First-principles data

- C14H8Cl4N2OS (P-1): HSE calculated smallest direct band-gap energy Eg,dir 3.85 eV, calculated Eg (with SOC) 3.80 eV
- C8H14INO2Si (P21): HSE calculated smallest direct band-gap energy Eg,dir 3.38 eV, calculated Eg (with SOC) 3.12 eV, calculated SOC-corrected minimum direct gap 3.14 eV
- Ba6AsSe3S2 (C2/m): HSE calculated smallest direct band-gap energy Eg,dir 1.19 eV
- Li4CdGe2S7 (Cc): HSE calculated smallest direct band-gap energy Eg,dir 3.73 eV, calculated Eg (with SOC) 3.73 eV; vs lab value: band gap 3.6 eV (monoclinic, approximate)
- MgMoTeO6 (P21212): HSE calculated smallest direct band-gap energy Eg,dir 4.28 eV, calculated Eg (with SOC) 4.16 eV, calculated SOC-corrected minimum direct gap 4.25 eV
- FePrGe2O7 (P21/c): HSE (remark: 4f levels left out) calculated smallest direct band-gap energy Eg,dir 4.05 eV
- C14H16N2O6 (P21/c): r²SCAN+rVV10 calculated smallest direct band-gap energy Eg,dir 3.21 eV
- AgCmS2 (P21/c): HSE calculated smallest direct band-gap energy Eg,dir 2.25 eV, calculated Eg (with SOC) 2.13 eV
- titanium(III) chloride (C2/c): HSE calculated smallest direct band-gap energy Eg,dir 2.57 eV
- NpAg2Cs3Br9 (P-3m1): HSE calculated smallest direct band-gap energy Eg,dir 1.32 eV
- CsNaSb (I4/mmm): HSE calculated smallest direct band-gap energy Eg,dir 0.58 eV, calculated Eg (with SOC) 0.25 eV, calculated SOC-corrected minimum direct gap 0.36 eV
- Cs2LiYAt6 (Fm-3m): HSE calculated smallest direct band-gap energy Eg,dir 3.50 eV, calculated Eg (with SOC) 2.86 eV, calculated SOC-corrected minimum direct gap 2.86 eV
- Bi2AgK2Cs3 (R-3m): HSE calculated smallest direct band-gap energy Eg,dir 1.48 eV, calculated Eg (with SOC) 0.64 eV, calculated SOC-corrected minimum direct gap 1.05 eV
- AuFe2RbBr8 (P-1): r²SCAN+U+rVV10 calculated smallest direct band-gap energy Eg,dir 1.54 eV, calculated Eg (with SOC) 1.43 eV
- NaGd2WO6 (C2/m): HSE calculated smallest direct band-gap energy Eg,dir 1.99 eV
- TiCr2ZnO6 (R3): HSE calculated smallest direct band-gap energy Eg,dir 3.94 eV